Compound & Space group & Theory & Maximum ρλ over the transport axes [×10⁻¹⁶ Ω m²] \\
\hline
orthorhombic Mg5CuAu6 & Immm & r²SCAN & 11.5 \\
tetragonal CaLaSe2 & I4_1/amd & r2SCAN+rVV10 & 31.4 \\